DFT results

Cu3 Mg4 (space group No. 191) was studied in r²SCAN, where its Cu 3d PDOS per atom integrated over occupied states equals 9.8 and its DOS-weighted average of E − E<sub>F</sub> over occupied Cu 3d states equals -2.92 eV.

Ba1 Br8 Fe2 K1 (space group No. 1) was studied in r2SCAN+U+rVV10, where its atomic volume equals 33.1 A^3/atom.

Within r2SCAN+rVV10, C<sub>18</sub>H<sub>20</sub>Ag<sub>2</sub>N<sub>4</sub>O<sub>6</sub>S<sub>2</sub> (space group No. 2) is found to have a d<sub>NN</sub>(Ag–N) of 2.17 Å.

Within r²SCAN, B2 Ni3 Pt2 (space group No. 12) is found to have a bulk modulus B of 251 GPa.

Within r²SCAN, K4CdPu3O12 (space group Im-3m) is found to have an effective valence band density of states (300 K) of 3.3e+19 cm^-3, an E(VB) − E(VB−1) in the spin channel of the valence-band maximum of 0.26 eV and an absolute energy difference between the majority- and minority-spin VBMs of 1.13 eV.

Cl2 H1 K1 (space group No. 140) was studied in r2SCAN+rVV10, where its atomic volume equals 22.6 A^3/atom.

Within r²SCAN, NaCuMgSe2 (space group P2/c) is found to have a heat of formation of -0.98 eV per atom.

Within r²SCAN, O6 Ra1 V2 (space group No. 21) is found to have a calculated direct gap E<sub>g</sub>^dir of 3.16 eV and a calculated fundamental gap including spin–orbit effects of 3.09 eV.

C<sub>10</sub>H<sub>8</sub>Cl<sub>2</sub>I<sub>2</sub>N<sub>2</sub>Pt (space group No. 15) was studied in r2SCAN+rVV10, where its d<sub>NN</sub>(H–C) equals 1.08 Å, its d<sub>NN</sub>(N–C) equals 1.35 Å, its closest C–C contact distance equals 1.38 Å, its d<sub>NN</sub>(N–Pt) equals 2.01 Å, its d<sub>NN</sub>(C–I) equals 2.09 Å and its d<sub>NN</sub>(Pt–Cl) equals 2.30 Å.

Ag1 Cl8 Na2 Sb1 (space group No. 10) was studied in r2SCAN+rVV10, where its mean atoms-in-molecules (AIM) charge on Na equals 0.89 e, its mean atoms-in-molecules (AIM) charge on Ag equals 0.60 e, its mean atoms-in-molecules (AIM) charge on Sb equals 2.35 e and its mean atoms-in-molecules (AIM) charge on Cl equals -0.59 e.

Within r2SCAN+rVV10, Fe1 Rb1 S1 Se1 (space group No. 71) is found to have an E(VB) − E(VB−1) in the spin channel of the valence-band maximum of 0.16 eV.

Ti2Ta2Pt (space group I4/mmm) was studied in r²SCAN, where its Ti 3d PDOS per atom integrated over occupied states equals 2.8, its DOS-weighted average of E − E<sub>F</sub> over occupied Ti 3d states equals -1.71 eV, its Ta 5d PDOS per atom integrated over occupied states equals 4.1, its DOS-weighted average of E − E<sub>F</sub> over occupied Ta 5d states equals -1.70 eV, its Pt 5d PDOS per atom integrated over occupied states equals 8.9 and its DOS-weighted average of E − E<sub>F</sub> over occupied Pt 5d states equals -4.04 eV.

Within HSE, Ag1 F6 H1 Mn1 (space group No. 1) is found to have a calculated direct gap E<sub>g</sub>^dir of 1.63 eV.

Fe1 Ga2 Mg1 Rh4 (space group No. 123) was studied in r²SCAN, where its μ_0M_s equals 0.48 T and its degree of spin polarisation at the Fermi energy equals -6 %.

K2 Sn1 Te4 Zr1 (space group No. 10) was studied in r2SCAN+rVV10, where its heat of formation equals -0.99 eV per atom.

Ga1 In1 Se2 Te2 Zn1 (space group No. 1) was studied in r2SCAN+rVV10, where its second-order elastic constant C<sub>44</sub> equals 31.0 GPa, its second-order elastic constant C<sub>55</sub> equals 30.7 GPa, its second-order elastic constant C<sub>66</sub> equals 25.9 GPa, its second-order elastic constant C<sub>14</sub> equals -0.3 GPa, its second-order elastic constant C<sub>15</sub> equals 0.0 GPa and its second-order elastic constant C<sub>16</sub> equals 0.6 GPa.